DFT results

With r2SCAN+D3(BJ), we obtain for Ag5FBr4 (space group I4/mmm, tetragonal) a calculated minimum vertical band gap of 1.565 eV.